Computed values

In2AlAs2Sb (Imm2), (010) surface, 4.3 Å film
functional: SevenNet-0+D3(BJ) (machine-learned potential)
surface formation energy: 0.55 J/m²